Relaxed structures from a DFT study of the reaction SiHCl2* → SiCl2* + H* (decomposition of an adsorbed fragment; the group's H moves to a surface Ge atom that is bonded to its site, and its Si atom bonds to a surface Ge atom that is bonded to its site) at neighbouring atoms of two dimers in one row (Ge-SiHCl2 and Ge-H) on otherwise clean Ge(001)-2×1

They can include metastable forms and reference structures, such as a clean host or a free molecule. Learned potentials proposed many of the starting structures, and made any amorphous part.

A slab (Cl2Ge112H34Si), relaxed in r2SCAN+rVV10 with the first 64 atoms held:
149
Lattice="16.001 0 0 0 16.001 0 0 0 25" pbc="T T F"
H 2 0.829 6
H 6 0.829 6
H 10.001 0.829 6
H 14.001 0.829 6
H 2 3.171 6
H 6 3.171 6
H 10.001 3.171 6
H 14.001 3.171 6
H 2 4.829 6
H 6 4.829 6
H 10.001 4.829 6
H 14.001 4.829 6
H 2 7.171 6
H 6 7.171 6
H 10.001 7.171 6
H 14.001 7.171 6
H 2 8.83 6
H 6 8.83 6
H 10.001 8.83 6
H 14.001 8.83 6
H 2 11.172 6
H 6 11.172 6
H 10.001 11.172 6
H 14.001 11.172 6
H 2 12.83 6
H 6 12.83 6
H 10.001 12.83 6
H 14.001 12.83 6
H 2 15.172 6
H 6 15.172 6
H 10.001 15.172 6
H 14.001 15.172 6
Ge 2 2 7
Ge 6 2 7
Ge 10.001 2 7
Ge 14.001 2 7
Ge 2 6 7
Ge 6 6 7
Ge 10.001 6 7
Ge 14.001 6 7
Ge 2 10.001 7
Ge 6 10.001 7
Ge 10.001 10.001 7
Ge 14.001 10.001 7
Ge 2 14.001 7
Ge 6 14.001 7
Ge 10.001 14.001 7
Ge 14.001 14.001 7
Ge 0 2 8.414
Ge 4 2 8.414
Ge 8.001 2 8.414
Ge 12.001 2 8.414
Ge 0 6 8.414
Ge 4 6 8.414
Ge 8.001 6 8.414
Ge 12.001 6 8.414
Ge 0 10.001 8.414
Ge 4 10.001 8.414
Ge 8.001 10.001 8.414
Ge 12.001 10.001 8.414
Ge 0 14.001 8.414
Ge 4 14.001 8.414
Ge 8.001 14.001 8.414
Ge 12.001 14.001 8.414
Ge 4.027 0.002 9.835
Ge 7.944 0.006 9.836
Ge 12.002 0.007 9.831
Ge 15.946 0 9.817
Ge 4.052 3.992 9.813
Ge 7.973 3.998 9.813
Ge 12.07 3.986 9.803
Ge 15.989 3.999 9.822
Ge 4.016 8.009 9.818
Ge 7.967 7.998 9.83
Ge 12.049 8.013 9.805
Ge 15.956 8.005 9.815
Ge 4.063 11.998 9.832
Ge 7.98 12 9.832
Ge 12.023 11.992 9.845
Ge 15.973 12 9.834
Ge 2.029 3.999 11.146
Ge 10.034 3.965 11.096
Ge 1.977 8.002 11.146
Ge 10.029 8.039 11.127
Ge 2.025 11.997 11.147
Ge 1.972 15.996 11.144
Ge 9.97 0.005 11.184
Ge 9.991 11.959 11.199
Ge 6.009 3.986 11.312
Ge 14.022 4.01 11.315
Ge 5.975 8.029 11.307
Ge 13.999 8.026 11.312
Ge 14 11.985 11.337
Ge 13.972 15.994 11.31
Ge 5.985 0.004 11.36
Ge 6.031 11.996 11.351
Ge 10.095 5.981 12.398
Ge 1.984 1.996 12.53
Ge 2.02 5.999 12.533
Ge 1.99 9.999 12.542
Ge 1.994 13.999 12.536
Ge 9.95 13.994 12.54
Ge 9.894 2.038 12.574
Ge 9.97 9.953 12.608
Ge 5.957 6.014 12.707
Ge 5.99 2.015 12.829
Ge 14.022 1.999 12.757
Ge 14.033 6.015 12.751
Ge 6.013 9.988 12.828
Ge 13.956 9.999 12.819
Ge 6.008 13.999 12.818
Ge 14.005 14.003 12.777
Ge 8.142 6.036 13.782
Ge 0.078 1.863 14.134
Ge 11.922 2.026 14.094
Ge 3.886 2.134 14.132
Ge 3.925 5.877 14.133
Ge 0.095 6.138 14.111
Ge 11.965 6.26 14.072
Ge 0.065 9.859 14.128
Ge 11.856 9.883 14.149
Ge 3.908 10.133 14.134
Ge 3.906 13.871 14.133
Ge 11.898 13.953 14.089
Ge 0.081 14.121 14.132
Ge 8.106 14.069 14.15
Ge 8.052 1.956 14.246
Ge 8.085 9.913 14.223
Ge 3.001 -0.001 14.919
Ge 0.97 4.003 14.897
Ge 11.063 4.164 14.872
Ge 3.016 8.004 14.922
Ge 0.974 11.984 14.916
Ge 10.856 15.994 14.95
Ge 8.608 4.19 15.331
Ge 8.897 7.786 15.343
Ge 11.226 11.948 15.338
Ge 8.726 12.007 15.364
Ge 3.354 4.006 15.742
Ge 0.617 7.994 15.746
Ge 3.363 12.001 15.747
Ge 0.607 15.992 15.749
Ge 11.438 8 15.779
Ge 8.508 15.989 15.768
H 8.25 12.045 16.827
H 11.77 12.027 16.775
Si 8.158 6.052 16.913
Cl 6.101 6.047 17.197
Cl 9.029 5.948 18.782

A slab (Cl2Ge112H34Si), relaxed in r2SCAN+rVV10 with the first 64 atoms held:
149
Lattice="16.001 0 0 0 16.001 0 0 0 25" pbc="T T F"
H 2 0.829 6
H 6 0.829 6
H 10.001 0.829 6
H 14.001 0.829 6
H 2 3.171 6
H 6 3.171 6
H 10.001 3.171 6
H 14.001 3.171 6
H 2 4.829 6
H 6 4.829 6
H 10.001 4.829 6
H 14.001 4.829 6
H 2 7.171 6
H 6 7.171 6
H 10.001 7.171 6
H 14.001 7.171 6
H 2 8.83 6
H 6 8.83 6
H 10.001 8.83 6
H 14.001 8.83 6
H 2 11.172 6
H 6 11.172 6
H 10.001 11.172 6
H 14.001 11.172 6
H 2 12.83 6
H 6 12.83 6
H 10.001 12.83 6
H 14.001 12.83 6
H 2 15.172 6
H 6 15.172 6
H 10.001 15.172 6
H 14.001 15.172 6
Ge 2 2 7
Ge 6 2 7
Ge 10.001 2 7
Ge 14.001 2 7
Ge 2 6 7
Ge 6 6 7
Ge 10.001 6 7
Ge 14.001 6 7
Ge 2 10.001 7
Ge 6 10.001 7
Ge 10.001 10.001 7
Ge 14.001 10.001 7
Ge 2 14.001 7
Ge 6 14.001 7
Ge 10.001 14.001 7
Ge 14.001 14.001 7
Ge 0 2 8.414
Ge 4 2 8.414
Ge 8.001 2 8.414
Ge 12.001 2 8.414
Ge 0 6 8.414
Ge 4 6 8.414
Ge 8.001 6 8.414
Ge 12.001 6 8.414
Ge 0 10.001 8.414
Ge 4 10.001 8.414
Ge 8.001 10.001 8.414
Ge 12.001 10.001 8.414
Ge 0 14.001 8.414
Ge 4 14.001 8.414
Ge 8.001 14.001 8.414
Ge 12.001 14.001 8.414
Ge 4.024 0.004 9.84
Ge 7.944 0.004 9.838
Ge 11.99 0.008 9.838
Ge 15.933 0.001 9.824
Ge 4.056 3.99 9.813
Ge 7.993 3.999 9.827
Ge 12.078 3.987 9.81
Ge 15.994 3.997 9.822
Ge 4.014 8.007 9.817
Ge 7.948 8.002 9.818
Ge 12.046 8.015 9.797
Ge 15.954 8.002 9.817
Ge 4.06 11.999 9.829
Ge 7.973 11.995 9.829
Ge 12.03 11.992 9.837
Ge 15.981 12.001 9.826
Ge 1.964 0 11.144
Ge 2.035 3.996 11.144
Ge 10.058 3.951 11.127
Ge 1.977 7.996 11.147
Ge 10.012 8.031 11.093
Ge 2.025 12.003 11.148
Ge 9.956 0.034 11.197
Ge 9.996 11.996 11.182
Ge 13.957 0.011 11.325
Ge 6.013 3.969 11.309
Ge 14.038 3.984 11.318
Ge 5.971 8.011 11.312
Ge 13.987 8 11.31
Ge 6.024 12.008 11.348
Ge 14.011 12.008 11.322
Ge 5.986 0.016 11.364
Ge 10.094 6.012 12.384
Ge 1.983 1.998 12.537
Ge 2.018 5.996 12.535
Ge 1.989 9.999 12.532
Ge 1.991 14.003 12.539
Ge 9.948 14.012 12.537
Ge 9.926 2.03 12.629
Ge 9.925 9.956 12.559
Ge 5.957 5.987 12.709
Ge 13.964 1.999 12.804
Ge 14.031 5.997 12.753
Ge 5.976 9.992 12.807
Ge 14.017 10.001 12.771
Ge 6.006 14.01 12.817
Ge 13.996 14.007 12.78
Ge 6.019 2.02 12.854
Ge 8.148 5.963 13.774
Ge 0.06 1.862 14.125
Ge 3.896 2.132 14.132
Ge 11.95 5.782 14.061
Ge 3.927 5.856 14.139
Ge 0.096 6.117 14.112
Ge 0.085 9.862 14.137
Ge 11.899 10.041 14.069
Ge 3.89 10.127 14.136
Ge 3.904 13.875 14.133
Ge 11.883 13.995 14.083
Ge 0.073 14.13 14.134
Ge 8.104 14.12 14.144
Ge 11.885 2.179 14.164
Ge 8.049 9.965 14.185
Ge 8.078 2.011 14.29
Ge 2.999 0.003 14.92
Ge 0.972 3.984 14.905
Ge 11.11 7.891 14.876
Ge 3.018 7.985 14.916
Ge 0.975 12 14.917
Ge 10.935 0.081 14.951
Ge 8.846 4.205 15.34
Ge 8.662 7.798 15.327
Ge 11.166 12.012 15.349
Ge 8.673 12.042 15.353
Ge 0.606 0.001 15.745
Ge 0.619 7.979 15.741
Ge 3.364 12.003 15.747
Ge 8.575 0.009 15.765
Ge 3.355 3.993 15.752
Ge 11.393 4.055 15.782
H 8.218 12.031 16.822
H 11.764 11.979 16.764
Si 8.151 5.967 16.909
Cl 6.099 6.078 17.205
Cl 9.038 6.056 18.772
